* Fe$_2$AlSi (space group No. 221): DFT (r2SCAN) volume scaling exponent of the magnetic moment 1.35, bulk modulus (K) 233 GPa